Calculated properties

Within LDA+U+SOC, CmCdO2 in P4/mmm (remark: doubtful: it includes the strain energy of another functional's geometry) is found to have a mixing energy relative to CmO and CdO in the Fm-3m structure of -25.10 meV atom⁻¹.